Computed values

| Compound | Space group | System | Method | Result |
|---|---|---|---|---|
| SrCuMn2F8 | Cmmm | - | MACE-MPA-0 (machine-learned potential) | lowest optical phonon at the zone centre (negative if imaginary) 53.38 cm⁻¹ |
| In2AuIrMg4 | No. 187 | - | DFT (PBEsol) | formation energy -0.33 eV per atom |
| WTiSi2C4 | P3m1 | P3m1 order with 10% unlike pairs | MS-B86bl | density of states within about 0.4 eV of the Fermi level 0.293 states/eV per atom |
| Y2S2Se | No. 5 | - | HSE06 hybrid DFT | formation energy -2.27 eV per atom |
| Cu3ScP2 | No. 164 | keeping the YCu3P2 lattice | r2SCAN-L | computed band gap 0.00 eV |
| GaIn3Te3Se | No. 8 | uniaxially strained by -0.75% along [010] | DFT (PBEsol) | density of states within about 0.2 eV of the Fermi level 0.422 states/eV per atom; energy relative to the unstrained cell 0.214 meV/atom; uniaxial stress, positive in tension -0.318 GPa |
| Al6RhIrW4 | No. 164 | - | HSE06 hybrid DFT | density of states within about 0.4 eV of the Fermi level 0.314 states/eV per atom |
| Ti3S4SeTe | P3m1 | at 4 GPa | DFT-LDA | density of states within about 0.2 eV of the Fermi level 0.343 states/eV per atom |
| NbWCd2N4 | No. 187 | - | DFT (PBEsol) | computed band gap 0.00 eV |
| InHgAgTe3 | No. 8 | - | HSE06 hybrid DFT | computed band gap 0.40 eV |
| WPbS2Se2 | P3m1 | - | r2SCAN+rVV10 | density of states within about 0.2 eV of the Fermi level 0.334 states/eV per atom |
| Mn2FeSn | P4/mmm | - | DFT (PBEsol) | orbital moment of the most magnetic element 0.022 μB |